First-principles data

compound	symmetry	case	method	result
Ni3Zn3Ge2	Pm	+1% biaxial strain in the (001) plane	PET-OMat-S (machine-learned potential)	energy relative to the unstrained cell 1.283 meV/atom; mean in-plane stress, positive in tension 1.597 GPa
TiTaGeSi3	C2	-3.6% (100) biaxial strain, out-of-plane dimension fixed	PET-OMAD-S (machine-learned potential)	energy relative to the unstrained cell 49.99 meV/atom; mean in-plane stress, positive in tension -16.80 GPa
Si3C5	-	isolated sheet, strained -0.8% along both in-plane axes	DFT (PBE)	energy relative to the unstrained cell 2.328 meV/atom; mean in-plane stress, positive in tension -2.353 N/m
gallium	I-43d	+0.5% (111) biaxial strain	PET-OMAD-S (machine-learned potential)	energy relative to the unstrained cell -0.880 meV/atom; mean in-plane stress, positive in tension -0.266 GPa
ordered W0.125Mo0.875	P2/m	+0.8% (100) biaxial strain	MACE-MPA-0 (machine-learned potential)	energy relative to the unstrained cell 2.468 meV/atom; mean in-plane stress, positive in tension 3.102 GPa
Cu3In2AlO6	C2/m	uniaxially strained by +1% along [100]	optB88-vdW	energy relative to the unstrained cell 0.875 meV/atom; uniaxial stress, positive in tension 2.209 GPa
Mg3GeO4	Cm	+3% (010) biaxial strain	rev-vdW-DF2	energy relative to the unstrained cell 8.344 meV/atom; mean in-plane stress, positive in tension 3.866 GPa
MnFe2	Fmmm	+0.8% (010) biaxial strain	PET-OMat-S (machine-learned potential)	energy relative to the unstrained cell 1.416 meV/atom; mean in-plane stress, positive in tension 2.428 GPa